When HfSe₅ in No. 63 is calculated with rev-vdW-DF2, the formation energy is -0.7 eV per atom.
We ran r2SCAN meta-GGA on Be₄Si₁₁H₂₁ in No. 2 and found that its net magnetic moment is 0.0 μB per atom.